Simulation summary

Crystal, Symmetry, Case, Method, Remark, net spin magnetic moment per cell [Bohr magnetons], Highest spin magnetic moment among all atomic sites [Bohr magnetons]
InGa3N4, P3m1, "neutral vacancy on the nitrogen sublattice (V_N) (site 1 of 4), cell size N_atoms = 32", PBE, doubtful, 0.171, 0.016
RbKBrI, P4/mmm, "neutral Br vacancy, 32-atom cell", PBE, "doubtful: the moment doesn't fit the electron count, so bands are partly filled on this k-mesh", 0.790, 0.012
CaMgF4, P4/mmm, "sodium replacing calcium (Na_Ca), sublattice concentration 1/4", r²SCAN, -, 1, 0.082
Al3GaO6, R3, "lead replacing aluminum (Pb_Al) (site 2 of 3), sublattice concentration 1/12", PBE, -, 0.996, 0.269